Relaxed structures from a DFT study of SiHCl3 adsorbed on Ni/Si-terminated NiSi(111) precovered with 6.9 Cl per nm²

They can include metastable forms and reference structures, such as a clean host or a free molecule. Learned potentials proposed many of the starting structures, and made any amorphous part.

A slab (Cl11HNi42Si49), relaxed in rev-vdW-DF2 with the first 51 atoms held:
103
Lattice="12.2077 0 0 -3.6401 9.4845 0 0 0 27.5" pbc="T T F"
Si 10.925 0.632 6
Si 5.643 3.794 6
Si 0.36 6.955 6
Ni 10.224 2.833 6.214
Ni 4.942 5.995 6.214
Ni -0.341 9.156 6.214
Si 5.426 0.475 6.349
Si 0.144 3.637 6.349
Si 7.069 6.798 6.349
Si 1.746 1.488 6.425
Si 8.671 4.65 6.425
Si 3.389 7.811 6.425
Ni 3.874 2.291 6.56
Ni -1.409 5.453 6.56
Ni 5.516 8.614 6.56
Si 8.455 1.331 6.774
Si 3.172 4.492 6.774
Si -2.11 7.654 6.774
Ni 6.365 2.25 7.511
Ni 1.083 5.412 7.511
Ni 8.008 8.573 7.511
Ni -0.119 1.743 7.78
Ni 6.806 4.905 7.78
Ni 1.523 8.066 7.78
Si 9.998 2.662 8.517
Si 4.716 5.824 8.517
Si -0.567 8.985 8.517
Ni 2.372 1.702 8.731
Ni 9.297 4.863 8.731
Ni 4.015 8.025 8.731
Si 6.102 0.357 8.942
Si 4.499 2.505 8.866
Si 0.82 3.518 8.942
Si -0.783 5.667 8.866
Si 7.745 6.68 8.942
Si 6.142 8.828 8.866
Ni 8.229 1.16 9.077
Ni 2.947 4.321 9.077
Ni -2.336 7.483 9.077
Si 0.603 0.2 9.291
Si 7.528 3.361 9.291
Si 2.246 6.522 9.291
Ni 10.721 1.119 10.028
Ni 5.438 4.28 10.028
Ni 0.156 7.441 10.028
Ni 4.236 0.612 10.296
Ni -1.046 3.773 10.296
Ni 5.879 6.934 10.296
Si 2.147 1.531 11.033
Si 9.072 4.692 11.033
Si 3.789 7.854 11.033
Ni 6.717 0.602 11.237
Ni 1.44 3.762 11.23
Ni 8.368 6.916 11.216
Si 8.86 1.38 11.424
Si 5.157 2.405 11.396
Si 3.569 4.549 11.413
Si -0.133 5.562 11.403
Si -1.712 7.712 11.407
Si 6.809 8.718 11.415
Ni 0.386 0.055 11.589
Ni 7.321 3.22 11.615
Ni 2.028 6.369 11.578
Si -0.321 2.248 11.774
Si 6.606 5.406 11.767
Si 1.316 8.563 11.77
Ni 9.743 3.154 12.652
Ni 3.3 2.617 12.843
Ni -1.989 5.788 12.845
Ni 4.426 6.248 12.777
Ni 4.924 8.899 12.819
Ni -0.868 9.427 12.754
Si 6.557 0.273 13.576
Ni 5.758 2.459 13.562
Si 1.305 3.498 13.57
Ni 0.459 5.65 13.573
Si 8.246 6.705 13.57
Ni 7.353 8.844 13.613
Ni -0.498 1.87 13.931
Ni 6.524 4.991 13.917
Ni 1.139 8.173 13.917
Si 9.506 1.164 13.989
Si 2.533 6.295 14.006
Si -2.758 9.422 13.998
Si 7.864 2.942 14.08
Si 4.309 4.246 14.134
Si -1.05 7.412 14.176
Si 4.195 0.961 14.268
Si -1.088 4.127 14.254
Si 5.863 7.255 14.265
Cl 0.677 1.07 15.878
Cl 7.623 4.197 15.872
Cl 2.282 7.346 15.908
Cl 3.929 4.316 16.204
Cl -1.453 7.42 16.246
Cl 4.007 0.971 16.332
Cl -1.27 4.07 16.326
Cl 5.716 7.421 16.333
H 10.201 1.067 17.248
Cl 7.32 0.888 17.455
Si 9.174 1.083 18.309
Cl 9.25 2.855 19.325
Cl 5.85 9.026 19.612

A slab (Cl11HNi42Si49), relaxed in rev-vdW-DF2 with the first 51 atoms held:
103
Lattice="12.2077 0 0 -3.6401 9.4845 0 0 0 27.5" pbc="T T F"
Si 10.925 0.632 6
Si 5.643 3.794 6
Si 0.36 6.955 6
Ni 10.224 2.833 6.214
Ni 4.942 5.995 6.214
Ni -0.341 9.156 6.214
Si 5.426 0.475 6.349
Si 0.144 3.637 6.349
Si 7.069 6.798 6.349
Si 1.746 1.488 6.425
Si 8.671 4.65 6.425
Si 3.389 7.811 6.425
Ni 3.874 2.291 6.56
Ni -1.409 5.453 6.56
Ni 5.516 8.614 6.56
Si 8.455 1.331 6.774
Si 3.172 4.492 6.774
Si -2.11 7.654 6.774
Ni 6.365 2.25 7.511
Ni 1.083 5.412 7.511
Ni 8.008 8.573 7.511
Ni -0.119 1.743 7.78
Ni 6.806 4.905 7.78
Ni 1.523 8.066 7.78
Si 9.998 2.662 8.517
Si 4.716 5.824 8.517
Si -0.567 8.985 8.517
Ni 2.372 1.702 8.731
Ni 9.297 4.863 8.731
Ni 4.015 8.025 8.731
Si 6.102 0.357 8.942
Si 4.499 2.505 8.866
Si 0.82 3.518 8.942
Si -0.783 5.667 8.866
Si 7.745 6.68 8.942
Si 6.142 8.828 8.866
Ni 8.229 1.16 9.077
Ni 2.947 4.321 9.077
Ni -2.336 7.483 9.077
Si 0.603 0.2 9.291
Si 7.528 3.361 9.291
Si 2.246 6.522 9.291
Ni 10.721 1.119 10.028
Ni 5.438 4.28 10.028
Ni 0.156 7.441 10.028
Ni 4.236 0.612 10.296
Ni -1.046 3.773 10.296
Ni 5.879 6.934 10.296
Si 2.147 1.531 11.033
Si 9.072 4.692 11.033
Si 3.789 7.854 11.033
Ni 6.724 0.584 11.187
Ni 1.441 3.768 11.227
Ni 8.347 6.912 11.274
Si 8.857 1.366 11.418
Si 3.578 4.541 11.419
Si -0.129 5.568 11.4
Si -1.716 7.715 11.417
Si 6.801 8.721 11.397
Si 5.162 2.394 11.455
Ni 7.32 3.163 11.537
Ni 0.395 0.048 11.574
Ni 2.032 6.373 11.58
Si -0.3 2.247 11.764
Si 6.597 5.374 11.777
Si 1.327 8.572 11.764
Ni 9.725 3.092 12.723
Ni -1.982 5.79 12.832
Ni 4.41 6.271 12.755
Ni 4.929 8.947 12.831
Ni -0.867 9.432 12.785
Ni 3.295 2.625 12.861
Si 6.572 0.369 13.533
Ni 5.785 2.559 13.638
Si 1.291 3.5 13.57
Ni 0.452 5.655 13.581
Si 8.199 6.567 13.641
Ni 7.413 8.786 13.558
Ni -0.481 1.891 13.919
Si 7.834 3.45 13.87
Ni 6.367 5.096 13.949
Ni 1.161 8.216 13.907
Si 0.889 0.016 14.017
Si 2.519 6.317 13.997
Si 9.572 1.086 14.091
Si 4.227 4.258 14.19
Si -1.013 7.423 14.151
Si 4.222 0.998 14.284
Si -1.116 4.144 14.273
Si 5.827 7.336 14.269
Cl 0.614 1.106 15.914
Cl 2.303 7.46 15.863
Cl 8.956 1.223 16.097
Cl 3.742 4.341 16.242
Cl -1.441 7.496 16.21
Cl -1.466 4.168 16.315
Cl 5.679 7.309 16.34
Cl 4.068 1.014 16.352
H 7.03 4.111 17.006
Si 7.279 4.387 18.438
Cl 8.412 6.079 18.624
Cl 8.279 2.81 19.273
Cl 5.505 4.654 19.416

A slab (Cl11HNi42Si49), relaxed in rev-vdW-DF2 with the first 51 atoms held:
103
Lattice="12.2077 0 0 -3.6401 9.4845 0 0 0 27.5" pbc="T T F"
Si 10.925 0.632 6
Si 5.643 3.794 6
Si 0.36 6.955 6
Ni 10.224 2.833 6.214
Ni 4.942 5.995 6.214
Ni -0.341 9.156 6.214
Si 5.426 0.475 6.349
Si 0.144 3.637 6.349
Si 7.069 6.798 6.349
Si 1.746 1.488 6.425
Si 8.671 4.65 6.425
Si 3.389 7.811 6.425
Ni 3.874 2.291 6.56
Ni -1.409 5.453 6.56
Ni 5.516 8.614 6.56
Si 8.455 1.331 6.774
Si 3.172 4.492 6.774
Si -2.11 7.654 6.774
Ni 6.365 2.25 7.511
Ni 1.083 5.412 7.511
Ni 8.008 8.573 7.511
Ni -0.119 1.743 7.78
Ni 6.806 4.905 7.78
Ni 1.523 8.066 7.78
Si 9.998 2.662 8.517
Si 4.716 5.824 8.517
Si -0.567 8.985 8.517
Ni 2.372 1.702 8.731
Ni 9.297 4.863 8.731
Ni 4.015 8.025 8.731
Si 6.102 0.357 8.942
Si 4.499 2.505 8.866
Si 0.82 3.518 8.942
Si -0.783 5.667 8.866
Si 7.745 6.68 8.942
Si 6.142 8.828 8.866
Ni 8.229 1.16 9.077
Ni 2.947 4.321 9.077
Ni -2.336 7.483 9.077
Si 0.603 0.2 9.291
Si 7.528 3.361 9.291
Si 2.246 6.522 9.291
Ni 10.721 1.119 10.028
Ni 5.438 4.28 10.028
Ni 0.156 7.441 10.028
Ni 4.236 0.612 10.296
Ni -1.046 3.773 10.296
Ni 5.879 6.934 10.296
Si 2.147 1.531 11.033
Si 9.072 4.692 11.033
Si 3.789 7.854 11.033
Ni 6.723 0.584 11.188
Ni 1.442 3.768 11.227
Ni 8.346 6.912 11.272
Si 8.855 1.367 11.418
Si 3.578 4.542 11.419
Si -0.129 5.568 11.401
Si -1.716 7.715 11.417
Si 6.8 8.721 11.396
Si 5.161 2.394 11.456
Ni 7.319 3.163 11.538
Ni 0.394 0.049 11.574
Ni 2.032 6.373 11.582
Si -0.3 2.247 11.762
Si 6.595 5.374 11.777
Si 1.325 8.572 11.766
Ni 9.724 3.093 12.722
Ni -1.983 5.791 12.831
Ni 4.41 6.273 12.755
Ni 4.927 8.949 12.832
Ni -0.868 9.431 12.782
Ni 3.294 2.627 12.861
Si 6.568 0.368 13.536
Ni 5.782 2.559 13.641
Si 1.292 3.505 13.569
Ni 0.449 5.659 13.582
Si 8.197 6.569 13.638
Ni 7.412 8.788 13.556
Ni -0.478 1.89 13.916
Si 7.832 3.451 13.87
Ni 1.156 8.213 13.91
Si 0.889 0.01 14.016
Ni 6.366 5.097 13.951
Si 2.518 6.312 13.998
Si 9.574 1.09 14.091
Si 4.225 4.259 14.196
Si -1.02 7.421 14.16
Si 4.217 0.997 14.283
Si -1.115 4.143 14.268
Si 5.827 7.339 14.268
Cl 0.612 1.107 15.91
Cl 2.306 7.459 15.864
Cl 8.958 1.23 16.098
Cl -1.467 7.486 16.218
Cl 4.047 1.002 16.346
Cl -1.462 4.166 16.307
Cl 3.753 4.336 16.254
Cl 5.69 7.324 16.34
H 7.008 4.431 17.015
Si 7.006 4.181 18.473
Cl 6.721 2.186 18.818
Cl 8.798 4.769 19.264
Cl 5.508 5.242 19.373

A slab (Cl11HNi42Si49), relaxed in rev-vdW-DF2 with the first 51 atoms held:
103
Lattice="12.2077 0 0 -3.6401 9.4845 0 0 0 27.5" pbc="T T F"
Si 10.925 0.632 6
Si 5.643 3.794 6
Si 0.36 6.955 6
Ni 10.224 2.833 6.214
Ni 4.942 5.995 6.214
Ni -0.341 9.156 6.214
Si 5.426 0.475 6.349
Si 0.144 3.637 6.349
Si 7.069 6.798 6.349
Si 1.746 1.488 6.425
Si 8.671 4.65 6.425
Si 3.389 7.811 6.425
Ni 3.874 2.291 6.56
Ni -1.409 5.453 6.56
Ni 5.516 8.614 6.56
Si 8.455 1.331 6.774
Si 3.172 4.492 6.774
Si -2.11 7.654 6.774
Ni 6.365 2.25 7.511
Ni 1.083 5.412 7.511
Ni 8.008 8.573 7.511
Ni -0.119 1.743 7.78
Ni 6.806 4.905 7.78
Ni 1.523 8.066 7.78
Si 9.998 2.662 8.517
Si 4.716 5.824 8.517
Si -0.567 8.985 8.517
Ni 2.372 1.702 8.731
Ni 9.297 4.863 8.731
Ni 4.015 8.025 8.731
Si 6.102 0.357 8.942
Si 4.499 2.505 8.866
Si 0.82 3.518 8.942
Si -0.783 5.667 8.866
Si 7.745 6.68 8.942
Si 6.142 8.828 8.866
Ni 8.229 1.16 9.077
Ni 2.947 4.321 9.077
Ni -2.336 7.483 9.077
Si 0.603 0.2 9.291
Si 7.528 3.361 9.291
Si 2.246 6.522 9.291
Ni 10.721 1.119 10.028
Ni 5.438 4.28 10.028
Ni 0.156 7.441 10.028
Ni 4.236 0.612 10.296
Ni -1.046 3.773 10.296
Ni 5.879 6.934 10.296
Si 2.147 1.531 11.033
Si 9.072 4.692 11.033
Si 3.789 7.854 11.033
Ni 6.724 0.584 11.187
Ni 1.441 3.768 11.226
Ni 8.347 6.913 11.274
Si 8.857 1.366 11.418
Si 3.578 4.541 11.419
Si -0.129 5.567 11.401
Si -1.716 7.715 11.417
Si 6.801 8.721 11.397
Si 5.162 2.394 11.455
Ni 7.32 3.163 11.537
Ni 0.395 0.048 11.574
Ni 2.032 6.372 11.579
Si -0.3 2.247 11.764
Si 6.597 5.375 11.777
Si 1.327 8.572 11.764
Ni 9.725 3.093 12.723
Ni -1.982 5.79 12.833
Ni 4.409 6.271 12.755
Ni 4.929 8.947 12.831
Ni -0.868 9.432 12.785
Ni 3.294 2.625 12.86
Si 6.571 0.369 13.533
Ni 5.785 2.559 13.638
Si 1.291 3.5 13.569
Ni 0.452 5.655 13.581
Si 8.199 6.567 13.641
Ni 7.413 8.786 13.558
Ni -0.482 1.891 13.919
Si 7.834 3.451 13.87
Ni 6.367 5.096 13.95
Ni 1.159 8.217 13.908
Si 0.888 0.016 14.017
Si 2.519 6.321 13.997
Si 9.572 1.087 14.092
Si 4.228 4.258 14.188
Si -1.014 7.423 14.152
Si 4.221 1 14.284
Si -1.116 4.144 14.273
Si 5.826 7.336 14.27
Cl 0.614 1.107 15.914
Cl 2.301 7.463 15.864
Cl 8.954 1.225 16.097
Cl 3.733 4.343 16.238
Cl -1.442 7.497 16.21
Cl -1.466 4.168 16.314
Cl 5.676 7.311 16.34
Cl 4.068 1.016 16.352
H 6.969 4.112 17.002
Si 7.23 4.388 18.432
Cl 8.405 6.053 18.605
Cl 8.194 2.79 19.27
Cl 5.467 4.703 19.417

A slab (Cl8Ni42Si48), relaxed in rev-vdW-DF2 with the first 51 atoms held:
98
Lattice="12.2077 0 0 -3.6401 9.4845 0 0 0 27.5" pbc="T T F"
Si 10.925 0.632 6
Si 5.643 3.794 6
Si 0.36 6.955 6
Ni 10.224 2.833 6.214
Ni 4.942 5.995 6.214
Ni -0.341 9.156 6.214
Si 5.426 0.475 6.349
Si 0.144 3.637 6.349
Si 7.069 6.798 6.349
Si 1.746 1.488 6.425
Si 8.671 4.65 6.425
Si 3.389 7.811 6.425
Ni 3.874 2.291 6.56
Ni -1.409 5.453 6.56
Ni 5.516 8.614 6.56
Si 8.455 1.331 6.774
Si 3.172 4.492 6.774
Si -2.11 7.654 6.774
Ni 6.365 2.25 7.511
Ni 1.083 5.412 7.511
Ni 8.008 8.573 7.511
Ni -0.119 1.743 7.78
Ni 6.806 4.905 7.78
Ni 1.523 8.066 7.78
Si 9.998 2.662 8.517
Si 4.716 5.824 8.517
Si -0.567 8.985 8.517
Ni 2.372 1.702 8.731
Ni 9.297 4.863 8.731
Ni 4.015 8.025 8.731
Si 6.102 0.357 8.942
Si 4.499 2.505 8.866
Si 0.82 3.518 8.942
Si -0.783 5.667 8.866
Si 7.745 6.68 8.942
Si 6.142 8.828 8.866
Ni 8.229 1.16 9.077
Ni 2.947 4.321 9.077
Ni -2.336 7.483 9.077
Si 0.603 0.2 9.291
Si 7.528 3.361 9.291
Si 2.246 6.522 9.291
Ni 10.721 1.119 10.028
Ni 5.438 4.28 10.028
Ni 0.156 7.441 10.028
Ni 4.236 0.612 10.296
Ni -1.046 3.773 10.296
Ni 5.879 6.934 10.296
Si 2.147 1.531 11.033
Si 9.072 4.692 11.033
Si 3.789 7.854 11.033
Ni 6.724 0.584 11.187
Ni 1.442 3.768 11.227
Ni 8.347 6.912 11.27
Si 8.857 1.367 11.419
Si 3.578 4.542 11.419
Si -0.129 5.568 11.401
Si -1.716 7.715 11.417
Si 6.8 8.721 11.398
Si 5.161 2.394 11.456
Ni 7.32 3.162 11.538
Ni 0.394 0.048 11.572
Ni 2.031 6.373 11.581
Si -0.301 2.246 11.764
Si 6.596 5.374 11.777
Si 1.326 8.572 11.765
Ni 9.723 3.094 12.726
Ni -1.983 5.792 12.831
Ni 4.41 6.273 12.754
Ni 4.928 8.95 12.833
Ni -0.868 9.432 12.782
Ni 3.293 2.628 12.862
Si 6.568 0.37 13.533
Ni 5.781 2.56 13.639
Si 1.289 3.504 13.569
Ni 0.449 5.657 13.583
Si 8.197 6.57 13.635
Ni 7.412 8.79 13.558
Ni -0.484 1.894 13.92
Si 7.831 3.452 13.873
Ni 6.365 5.098 13.949
Ni 1.157 8.214 13.908
Si 0.888 0.019 14.013
Si 2.519 6.314 13.997
Si 9.569 1.09 14.097
Si 4.225 4.26 14.196
Si -1.018 7.423 14.154
Si 4.219 0.998 14.281
Si -1.118 4.146 14.273
Si 5.828 7.339 14.268
Cl 0.613 1.114 15.909
Cl 2.309 7.461 15.862
Cl 8.955 1.219 16.105
Cl -1.464 7.495 16.213
Cl 4.052 1.002 16.347
Cl -1.466 4.172 16.314
Cl 3.756 4.338 16.254
Cl 5.707 7.294 16.34
